With DFT (r2SCAN), we obtain for a Zn atom (bonded to 4 O; to 3 O without the defect; 3.04 Å from the defect) at an O vacancy holding one H (charge -1; as H on metal; the missing O was bonded to 1 In, 1 Ga and 1 Zn; nearest metals Zn at 1.6 Å, In at 2.0 Å, Ga at 2.5 Å, Zn at 3.1 Å and Zn at 3.5 Å) in amorphous InGaZnO4 (cooled at 270 K/ps) (remark: not checked against measurements; a learned potential made the glass; it may ionize in a larger cell; metals trap two of the electrons, and in HSE06 such forms are almost never as stable as charge +1; includes a lasting rearrangement of the glass; without the cell's charged background, about 0.2 eV higher per unit of positive charge; with the core hole its sign may differ) a ΔE_B(Zn 1s, initial state) with respect to the pristine-film Zn average of -0.40 eV and a Zn 1s binding energy shift in the initial-state approximation, relative to the same atom without the defect of -0.56 eV.